Computed values

According to r2SCAN meta-GGA, MgGa2O4 in Pnma (+1.12% shear strain between [100] and [010]) has an E_strained − E_unstrained of 0.217 meV atom⁻¹ and a σ_shear of 0.637 GPa.